Calculated properties

Within rev-vdW-DF2, adsorbed Al(CH3)3Cl on Mo(111) (remark: some starts fell apart, so it may be short-lived) is found to have a shortest interfacial Al–Mo bond, adsorbate Al to surface Mo of 2.87 Å, a shortest interfacial C–Mo bond, adsorbate C to surface Mo of 2.15 Å, a shortest interfacial H–Mo bond, adsorbate H to surface Mo of 2.17 Å, a shortest interfacial Cl–Mo bond, adsorbate Cl to surface Mo of 2.46 Å, a longest Al-C bond length in the adsorbate of 2.35 Å and an Al–Cl bond length in the adsorbate of 2.60 Å.